Computed values

Within r²SCAN+rVV10, the (110) face of MgRhNiIn (space group F-43m) (6.6 Å slab) is found to have a surface energy per unit area of 1.62 J/m^2. The (100) surface of Hf2CuGa2 (space group P4/mbm) (9.5 Å film) was studied in PET-OMAD-S (machine-learned potential), where its surface energy per unit area equals 2.03 J/m^2.